Formula; Symmetry; Functional; Remark; Result
ScRh4Zn3; R-3m; DFT-r2SCAN; -; "absorption of a small sphere in water (400 to 700 nm) 16 μm²/μm³; absorption of a small sphere in water (700 to 1350 nm) 7.0 μm²/μm³"
ZrMnAu4; P4/mmm; DFT-r2SCAN; metallic, and in good metals electrons carry most of the heat; "bulk over shear modulus 3.57; longitudinal sound speed 3.69 km/s; transverse sound speed 1.67 km/s; mean sound speed 1.88 km/s; Debye temperature 214 K; minimum lattice thermal conductivity 0.57 W/(m K)"